DFT results

gallium tantalum oxide GaTaO4 in C2/m, No. 12 by MACE-MPA-0 (machine-learned potential) -> enthalpy of formation -2.6 eV per atom
TaZrHf3S6Se4 in Cm, No. 8 by r²SCAN+D3(BJ) -> enthalpy of formation -1.6 eV per atom
hafnium chromium nitride Hf4CrN4 in I4/m, No. 87 by SevenNet-l3i5 (machine-learned potential) -> enthalpy of formation -1.3 eV per atom
ordered Mg0.5Cd0.5Se in Cm, No. 8 by HSE06 -> enthalpy of formation -1.1 eV per atom
intermetallic ErAu4 in I4/m, No. 87 by r²SCAN-L (remark: doubtful: it includes the strain energy of another functional's geometry) -> enthalpy of formation -0.5 eV per atom
Ru2InPb3 in Fmmm by PET-OMAD-S (machine-learned potential) -> enthalpy of formation 0.4 eV per atom
Fe3Co7 in P-6m2 by PET-OMat-S (machine-learned potential) -> enthalpy of formation 0.0 eV per atom
barium cadmium copper oxide BaCdCu4O6 in C2/m, No. 12 by BLYP -> enthalpy of formation -1.0 eV per atom
CaSrBa2P2O in Immm, No. 71 by HSE06 -> enthalpy of formation -1.7 eV per atom
aluminum manganese tungsten oxide Al2MnWO8 in Cmmm, No. 65 by r2SCAN -> enthalpy of formation -2.6 eV per atom
intermetallic WRhPt in Imm2, No. 44 by HSE06 (remark: doubtful: it includes the strain energy of another functional's geometry) -> enthalpy of formation -0.4 eV per atom
Ir2CaSiGe in P4/nmm, No. 129 by MACE-MPA-0 (machine-learned potential) -> enthalpy of formation -0.8 eV per atom